- reaction RuCp2* → Ru(cyclo[CCHCHCHCH])(Cp)* + H* on Ru(10-15) precovered with 8.9 NH per nm², 1.69 nm² surface supercell: RPBE//rev-vdW-DF2 (remark: the clean surface was searched harder than the layer; it binds differently on the clean surface) transition-state destabilization relative to the clean surface, both energies referenced to the gas (positive = less stable) 2.07 eV
- NH3* → NH2* + H* on Rh(111) at an hfac precoverage of 1.3 nm⁻², 1.57 nm² cell, hfac: hexafluoroacetylacetonate: rev-vdW-DF2 (remark: this method missed its lab check on clean surfaces' barriers; the clean surface's cell may differ in width) transition-state destabilization relative to the clean surface, both energies referenced to the gas (positive = less stable) -0.15 eV